Calculated properties

At the r²SCANh level, trigonal Zn<sub>3</sub>ZrTi<sub>2</sub>N<sub>6</sub> (#157) (remark: without LO-TO splitting) shows a highest Γ-point phonon frequency of 713 cm⁻¹.

According to r²SCAN+rVV10, In2BiP (I-42d) has a density of 6.29 g/cc, an E<sub>hull</sub> (compound itself excluded from the hull) of 37 meV per atom, an atomisation energy per atom of 3.00 eV/atom and a density of states at the Fermi level of 0.00 per eV per atom.

At the r²SCAN+U level, orthorhombic MnTiO<sub>4</sub> (#65) (temperature: 300) (remark: without scattering by spins) shows a largest eigenvalue of κ<sub>lat</sub> (r2SCAN+U, phonon BTE, T = 300 K) of 33.86 W/(m·K), a directionally averaged isotopically pure lattice thermal conductivity κ<sub>lat</sub> at room temperature from the Boltzmann transport equation with r²SCAN+U of 24.29 W/(m·K), an a-axis lattice thermal conductivity κ<sub>lat</sub> at room temperature (r2SCAN+U, phonon BTE) of 20.53 W/(m·K), a b-axis lattice thermal conductivity κ<sub>l</sub> at room temperature from Boltzmann transport theory at the r²SCAN+U level of 18.04 W/(m·K) and a phonon thermal conductivity in the c direction at room temperature from the BTE with r2SCAN+U force constants of 33.86 W/(m·K).

According to Boltzmann equation in PET-MAD, on a structure that the potential relaxed and DFT didn't, tetragonal LiCu<sub>5</sub>V<sub>2</sub>S<sub>8</sub> (#111) (temperature: 300) has a fractional contribution of the wave-like channel to κ<sub>ph</sub> at room temperature from the BTE using a machine-learning potential (MLP) of 1.38 %, a four-phonon scattering fraction for heat-carrying phonons at room temperature (BTE, MLIP) of 10.4 %, a phonon mean-free-path at a normalised accumulated thermal conductivity of 0.5 at room temperature (Peierls–Boltzmann equation, ML interatomic potential) of 124.6 nm, an aa component of the lattice thermal conductivity tensor at room temperature (phonon Boltzmann equation, ML interatomic potential) of 8.98 W/(m·K), a κ<sub>lat</sub> along the b axis at room temperature from the phonon Boltzmann equation with a machine-learned potential of 8.98 W/(m·K) and a c-axis κ<sub>lat</sub> at room temperature from Boltzmann transport with a machine-learned force field of 2.79 W/(m·K).

According to r²SCAN+rVV10, tetragonal Rb<sub>2</sub>PdSnTe<sub>4</sub> (#140) has a G of 12 GPa and a Young's modulus E of 29 GPa.

According to r2SCAN meta-GGA, tetragonal ZnBeGe<sub>2</sub>N<sub>4</sub> (#82) has a mean atomic volume of 10.2 A^3/atom.

At the r2SCAN meta-GGA level, the (110) surface of CsCuGeSe3 (P4212) shows a surface energy of 0.22 J/m².

According to r²SCAN, harmonic, cubic Ti<sub>7</sub>GaC<sub>8</sub> (#225) has a min ω<sub>opt</sub>(Γ) (r2SCAN, < 0 if imaginary) of 148 cm⁻¹, a highest q = 0 phonon frequency from the analytic part of the r2SCAN dynamical matrix of 722 cm⁻¹, a lowest r2SCAN phonon frequency at zone-boundary points q = G/2 (negative if imaginary) of 130 cm⁻¹, a largest imaginary phonon frequency (r2SCAN, given as negative, 0 if none) of 0 cm⁻¹, a max. phonon freq. (r2SCAN) of 722 cm⁻¹ and a mean vibrational frequency from the r²SCAN functional of 415 cm⁻¹.

At the r²SCAN+U level, V2W3O12 (Pbcn) shows a site magnetic moment (max.) of 1.49 μ_B, a saturation magnetisation μ_0M_s of 0.00 T and a magnetic energy difference ΔE = E<sub>other</sub> − E<sub>FM</sub> (lowest-energy other order) of -1 meV per magnetic atom.

At the r²SCAN+rVV10 level, the (0001) surface plane of trigonal NiPtS<sub>2</sub>Cl<sub>2</sub> (#164) shows a surface energy of 0.14 J/m².

At the r2SCAN meta-GGA level, cubic Li<sub>4</sub>Be<sub>3</sub>B<sub>3</sub> (#229) shows a mean atomic volume of 9.4 A^3/atom.

At the r²SCAN+rVV10 level, Cd7Si3Se13 (R3) shows a magnetic moment per atom of 0.00 Bohr magnetons per atom.

At the Boltzmann equation in PET-MAD, on a structure that the potential relaxed and DFT didn't level, monoclinic KLa<sub>2</sub>Ga<sub>3</sub>GeAs<sub>4</sub>O<sub>2</sub> (#11) (temperature: 300) shows a directionally averaged lattice contribution to the thermal conductivity at room temperature (MLFF + BTE) of 4.91 W/(m·K), a MLIP-BTE lattice thermal conductivity κ<sub>L</sub> in the best-conducting direction at room temperature of 6.66 W/(m·K), a lattice thermal conductivity along the least conductive direction at room temperature (BTE, machine-learned potential) of 2.20 W/(m·K), a max-to-min anisotropy ratio of the phonon thermal conductivity at room temperature from BTE calculations with a machine-learned force field of 3.03, an average isotopically pure lattice thermal conductivity at room temperature (BTE, machine-learning potential) of 4.95 W/(m·K) and a mean frequency-normalised phonon linewidth at room temperature from MLIP-based Boltzmann transport of 1.26 %.

At the Boltzmann equation in the hybrid HSE06 level, tetragonal SrCrF<sub>4</sub> (#140) (remark: without scattering by spins) shows a ratio of largest to smallest principal lattice thermal conductivity at room temperature from the phonon Boltzmann equation at the HSE06 level of 1.09, a lattice thermal conductivity along the least conductive direction at room temperature (BTE, HSE06) of 3.55 W/(m·K) and an average lattice thermal conductivity at room temperature (HSE06) of 3.7 W/(m·K).

According to r2SCAN meta-GGA, the (0 1 0) surface plane of orthorhombic Sn<sub>2</sub>Ge<sub>3</sub>PI (#43) has a surface energy of 0.38 J/m².

At the HSE06 hybrid DFT level, monoclinic La<sub>4</sub>B<sub>6</sub>O<sub>15</sub> (#15) shows a theoretical bandgap of 6.53 eV.

At the r²SCAN+U level, orthorhombic V<sub>2</sub>Mo<sub>2</sub>O<sub>11</sub> (#31) shows a G of 44 GPa and a Young's modulus E of 114 GPa.

At the perturbation theory (r²SCAN) level, Ag3Cu3Ta2Te8 (R3m) (temperature: 600, bands: hse06, carriers: electrons, doping: 19) shows an ion-clamped dielectric constant passed to AMSET of 7.4.

At the r²SCAN+rVV10 level, the (0001) surface plane of rhombohedral Ge<sub>2</sub>Se<sub>3</sub> (#166) shows a surface energy of 0.18 J/m².

According to r2SCAN meta-GGA, monoclinic Sc<sub>2</sub>Ti<sub>4</sub>O<sub>11</sub> (#9) has a magnetic moment per atom of 0.00 Bohr magnetons per atom.

At the phonons alone in r²SCAN, at 300 K level, rhombohedral MgZrH<sub>4</sub> (#166) (spin-orbit: if heavy) shows a phonon contribution to the electrical resistivity at room temperature at the r2SCAN level, with any spin-orbit coupling (SOC) correction included of 18.82 μΩ cm and a r2SCAN electron mean free path at room temperature, including any spin-orbit correction of 14.8 nm.

According to r²SCAN+rVV10, hexagonal Ni<sub>3</sub>In<sub>2</sub>Se (#187) has an incompressibility of 119 GPa.

According to r2SCAN meta-GGA, La5Ir3 (P4/ncc) has an incompressibility of 62 GPa.

According to r²SCAN+D4, orthorhombic Dy<sub>2</sub>Al<sub>2</sub>TeSe<sub>5</sub> (#38) has a G of 39 GPa and a Young's modulus E of 102 GPa.